First-principles data

r²SCAN run on ordered Hg0.8Zn0.2Se0.8Te0.2 (Imm2), +2% (001) biaxial strain finished: distance from mercury to the furthest atom in its first coordination sphere = 2.816 Å, strain along the (001) plane normal = -2.897 %
HSE run on Cd2HgS2Te (Cm), under an applied pressure of 3 GPa finished: distance from mercury to the furthest atom in its first coordination sphere = 2.765 Å, ΔV/V = -5.047 %
HSE run on ordered Cd0.75Hg0.25S (Amm2), -1.5% (010) biaxial strain finished: distance from mercury to the furthest atom in its first coordination sphere = 2.613 Å, strain along the (010) plane normal = 1.849 %
r²SCAN run on Cu2HgGeSeTe3 (Cm), -1.2% (001) biaxial strain finished: distance from mercury to the furthest atom in its first coordination sphere = 2.831 Å, strain along the (001) plane normal = 1.528 %
HSE run on CdHgS2 (Pna21), +1.5% biaxial strain in the (001) plane finished: distance from mercury to the furthest atom in its first coordination sphere = 2.583 Å, strain along the (001) plane normal = -1.300 %
HSE run on Cd5HgS3TeSe2 (Cm), -2.4% biaxial strain in the (001) plane finished: distance from mercury to the furthest atom in its first coordination sphere = 2.642 Å, strain along the (001) plane normal = 2.717 %
r²SCAN run on ordered HgSe0.6Te0.4 (Imm2), under an applied pressure of 4 GPa (remark: doubtful) finished: distance from mercury to the furthest atom in its first coordination sphere = 2.860 Å
r2SCAN+rVV10 run on HgSnS (Cmcm), under an applied pressure of 0.5 GPa finished: distance from mercury to the furthest atom in its first coordination sphere = 2.923 Å, ΔV/V = -1.881 %
r²SCAN run on Zn2HgTe3 (P1), +1.2% uniaxial strain along [001] finished: distance from mercury to the furthest atom in its first coordination sphere = 3.079 Å, average Poisson strain = -0.464 %
r2SCAN+D3(BJ) run on Hg3Bi2S2Cl8 (C2/m), -0.8% (100) biaxial strain finished: distance from mercury to the furthest atom in its first coordination sphere = 2.412 Å, strain along the (100) plane normal = 0.692 %
GGA-PBEsol run on NaHgSe (C2/m), -1% uniaxial strain along [001] finished: distance from mercury to the furthest atom in its first coordination sphere = 2.611 Å, average Poisson strain = 0.283 %
GGA-PBEsol run on HgN2 (C2/m), under an applied pressure of 0.5 GPa finished: distance from mercury to the furthest atom in its first coordination sphere = 3.592 Å, ΔV/V = -11.83 %